(110)-oriented MgF2 surface, reaction Mg* + 2 F* + CF3COOH(g) → Mg vacancy + MgF(CF3COO)(g) + HF(g) at a top Mg atom (originally bonded to 5 F), 1.58 nm² cell | rev-vdW-DF2//r²SCAN+rVV10 (remark: r2SCAN+rVV10 missed its lab check on which materials etch) | overall ΔE per removed atom 5.05 eV